Calculated properties

Within r2SCAN, FeMo4W5 [P4/mmm] is found to have an energy of formation of 0.06 eV/atom.
rock-salt niobium(IV) carbide (under biaxial strain of -0.8% in the (110) plane) was studied in LDA, where its density of states within about 0.2 eV of the Fermi level equals 0.365 states/eV per atom and its mean Fermi velocity equals 8.047 10⁵ m/s.
N-niobia (under biaxial strain of +1.5% in the (100) plane) was studied in HSE06, where its lattice constant a equals 28.58 Å, its lattice constant b equals 3.841 Å, its lattice constant c equals 17.93 Å, its density equals 4.439 g/cm³, its mean distance to the nearest neighbour equals 1.853 Å and its shortest distance from Nb to its first shell of neighbours equals 1.734 Å. Experimentally, unstrained Nb2O5 (phase not stated) has a density of 4.6 g/cm³ (given as specific gravity).
Within PBEsol, VCr3Cu2S8 [R-3m] is found to have a net moment of 0.64 μB/atom.
AgCuAu2Sn2 [Immm] was studied in PBEsol, where its density of states within about 0.2 eV of the Fermi level equals 0.329 states/eV per atom.
Within HSE06+D3, C6H2B2Cl2Se4 [P-1] (under 2 GPa) is found to have a mean electron mass of 1.15 m_e.
CuTa [P4/nmm] was studied in OFR2, where its calculated band gap equals 0.00 eV.
silicon dioxide [P6_322] (uniaxial [1-100] strain of -2%) was studied in HSE06+BSE, where its binding energy of the lowest direct exciton equals 1.340 eV and its refractive index at 589 nm with excitons equals 1.521. When unstrained SiO2 (amorphous) is measured, the refractive index is 1.46 (infrared). When unstrained SiO2 (α-quartz, P3121) is measured, the exciton binding energy is 0.6 eV (single crystal, approximate, absorption edge minus first exciton peak).